First-principles data

When the In_Rh substitutional defect 0.8 Å beneath the Si-terminated MnP-type RhSi(011) surface (c > a > b cell setting, In does not stay on the site when relaxed) is calculated with BEEF-vdW on rescaled rev-vdW-DF2 geometries (remark: the same calculation in rev-vdW-DF2 missed its lab check on pure metals), the substitution energy (In taken from gaseous InH3 minus 3/2 H2, Rh returned to solid Rh) is -0.44 eV. We ran RPBE on rescaled rev-vdW-DF2 geometries on a single B-for-Si substitution 0.3 Å under the mixed Ni–Si termination of NiSi(111) (crystal axes b, a, c in order of increasing length) (remark: the same calculation in rev-vdW-DF2 missed its lab check on pure metals) and found that its substitution energy (B taken from gaseous BH3 minus 3/2 H2, Si returned to solid Si) is 0.50 eV and its segregation energy (from the like site 4.9 Å deep, negative if this site is favored) is -0.02 eV. We ran rev-vdW-DF2 on Ir in place of one Al atom 2.1 Å below the Al/Ni-terminated NiAl(110) surface (remark: this method missed its lab check on pure metals) and found that its substitution energy (Ir taken from solid Ir, Al returned to solid Al) is 1.32 eV and its segregation energy (from the like site 4.2 Å deep, negative if this site is favored) is -0.04 eV. We ran rev-vdW-DF2 on S in place of one Rh atom 5.2 Å below the Rh(110) surface (remark: this method missed its lab check on pure metals) and found that its substitution energy (S taken from gaseous H2S minus H2, Rh returned to solid Rh) is 0.82 eV. We ran RPBE on rescaled rev-vdW-DF2 geometries on the I_Si defect in the topmost plane of the Si-terminated (011) surface of PtSi (c > a > b cell setting, I does not stay on the site when relaxed) (remark: the same calculation in rev-vdW-DF2 missed its lab check on pure metals; metastable, as the impurity lies lower away from the site) and found that its substitution energy (I taken from gaseous HI minus ½ H2, Si returned to solid Si) is -0.41 eV and its segregation energy (from the like site 5.1 Å deep, negative if this site is favored) is -4.47 eV. When Ga in place of one Cu atom in the top plane of the Cu(111) surface is calculated with rev-vdW-DF2 (remark: this method missed its lab check on pure metals), the substitution energy (Ga taken from gaseous GaH3 minus 3/2 H2, Cu returned to solid Cu) is -2.27 eV and the segregation energy (from the like site 4.1 Å deep, negative if this site is favored) is -0.42 eV. When a single substitutional Sb impurity in the surface plane of Nb(110) is calculated with BEEF-vdW on rescaled rev-vdW-DF2 geometries (remark: the same calculation in rev-vdW-DF2 missed its lab check on pure metals), the substitution energy (Sb taken from gaseous SbH3 minus 3/2 H2, Nb returned to solid Nb) is -3.31 eV and the segregation energy (from the like site 4.6 Å deep, negative if this site is favored) is -1.19 eV. We ran rev-vdW-DF2 on Mg in place of one Pd atom 4.5 Å below the Pd(111) surface (remark: this method missed its lab check on pure metals) and found that its substitution energy (Mg taken from solid Mg, Pd returned to solid Pd) is -2.17 eV. We ran r2SCAN+rVV10 on rescaled rev-vdW-DF2 geometries on Zn substituting for one Mo atom at a depth of 4.6 Å in Si-terminated hexagonal MoSi2(10-11) (remark: the same calculation in rev-vdW-DF2 missed its lab check on pure metals) and found that its substitution energy (Zn taken from solid Zn, Mo returned to solid Mo) is 3.59 eV. We ran rev-vdW-DF2 on the Ga_Al defect in the topmost plane of the Al-terminated (110) surface of Al3Ta (remark: this method missed its lab check on pure metals) and found that its substitution energy (Ga taken from gaseous GaH3 minus 3/2 H2, Al returned to solid Al) is -1.64 eV and its segregation energy (from the like site 5.3 Å deep, negative if this site is favored) is -0.35 eV. We ran BEEF-vdW on rescaled rev-vdW-DF2 geometries on Ge substituting for one Mo atom at a depth of 4.1 Å in Si-terminated Mo3Si(110) (remark: the same calculation in rev-vdW-DF2 missed its lab check on pure metals) and found that its substitution energy (Ge taken from solid Ge, Mo returned to solid Mo) is 1.73 eV. When a single Cl-for-Ti substitution 3.8 Å under the mixed Si–Ti termination of Ti5Si3(0001) is calculated with rev-vdW-DF2 (remark: this method missed its lab check on pure metals), the substitution energy (Cl taken from gaseous HCl minus ½ H2, Ti returned to solid Ti) is 4.27 eV.